DFT results

[r2SCAN+rVV10] clean TiN(100) surface, reaction TiBr4 → TiBr3* + Br*, slab cell with a surface area of 1.16 nm²: Ti–Br separation at the saddle point for the bond that breaks = 3.96 Å, TS imaginary frequency (lower bound) = 37 cm^-1, zero-point energy of the transition state less that of the separated reactants = 0.01 eV